DFT results

We ran VASP (PBEsol) on WS2 grown at 900 °C (anion share 0) with Nb at a doping level of 10^19 cm⁻³ (remark: an upper limit) and found that its log10 of the compensating charge per cm³ is 12.